With r2SCAN+rVV10, we obtain for cesium promethium holmium sulfide (Cs<sub>3</sub>Pm<sub>2</sub>HoS<sub>6</sub>) in No. 12 a nearest-neighbour bond length d(Ho–S) of 2.76 angstrom, a nearest-neighbour bond length d(Pm–S) of 2.84 angstrom and a nearest-neighbour bond length d(Cs–S) of 3.46 angstrom.
With r²SCAN, we obtain for hafnium nickel phosphide (HfNi<sub>5</sub>P<sub>2</sub>) in No. 71 a nearest-neighbour bond length d(Ni–P) of 2.12 angstrom and a nearest-neighbour bond length d(Hf–P) of 2.75 angstrom.
With r²SCAN, we obtain for the Sc-Hf-Pt compound ScHf<sub>2</sub>Pt<sub>3</sub> in No. 59 a nearest-neighbour bond length d(Hf–Pt) of 2.68 angstrom and a nearest-neighbour bond length d(Sc–Pt) of 2.73 angstrom.
With r²SCAN, we obtain for calcium zinc gallium germanide (Ca<sub>2</sub>Zn<sub>3</sub>GaGe<sub>4</sub>) in No. 115 a nearest-neighbour bond length d(Zn–Ge) of 2.42 angstrom, a nearest-neighbour bond length d(Ga–Ge) of 2.59 angstrom and a nearest-neighbour bond length d(Ca–Zn) of 3.29 angstrom.
Calculations on Sr5FeTi4O15 in C2/m with r2SCAN+U yield a nearest-neighbour bond length d(Fe–O) of 1.84 angstrom, a nearest-neighbour bond length d(Ti–O) of 1.88 angstrom and a nearest-neighbour bond length d(Sr–O) of 2.72 angstrom.
Calculations on CeNiGa6 in P4/mmm with r²SCAN yield a shortest Ga–Ga distance of 2.39 angstrom, a nearest-neighbour bond length d(Ni–Ga) of 2.48 angstrom and a nearest-neighbour bond length d(Ce–Ga) of 3.24 angstrom.
With r²SCAN, we obtain for the Pd-Pt-Au-Sn compound PdPtAu<sub>2</sub>Sn<sub>6</sub> in No. 14 a nearest-neighbour bond length d(Pt–Sn) of 2.68 angstrom, a nearest-neighbour bond length d(Pd–Sn) of 2.69 angstrom and a nearest-neighbour bond length d(Au–Sn) of 2.73 angstrom.
Calculations on titanium vanadium aluminum carbide (Ti<sub>3</sub>VAl<sub>2</sub>C<sub>2</sub>) in No. 156 with r²SCAN yield a nearest-neighbour bond length d(V–C) of 2.04 angstrom, a nearest-neighbour bond length d(Ti–C) of 2.09 angstrom, a nearest-neighbour bond length d(V–Al) of 2.76 angstrom and a nearest-neighbour bond length d(Ti–Al) of 2.86 angstrom.
With r²SCAN, we obtain for Na2AgNpS4 in P2/m a nearest-neighbour bond length d(Ag–S) of 2.60 angstrom, a nearest-neighbour bond length d(Np–S) of 2.60 angstrom and a nearest-neighbour bond length d(Na–S) of 2.85 angstrom.
With r2SCAN+rVV10, we obtain for SnSiTe<sub>3</sub> in No. 162 a shortest Si–Si distance of 2.33 angstrom, a nearest-neighbour bond length d(Si–Te) of 2.51 angstrom and a nearest-neighbour bond length d(Sn–Te) of 3.08 angstrom.
With r²SCAN, we obtain for Fe4Ni7Rh in P-1 a nearest-neighbour bond length d(Fe–Ni) of 2.40 angstrom, a shortest Ni–Ni distance of 2.50 angstrom and a nearest-neighbour bond length d(Ni–Rh) of 2.52 angstrom.
With r²SCAN, we obtain for Na3Rh2VSe6 in C2/m a nearest-neighbour bond length d(Rh–Se) of 2.53 angstrom, a nearest-neighbour bond length d(V–Se) of 2.59 angstrom and a nearest-neighbour bond length d(Na–Se) of 2.93 angstrom.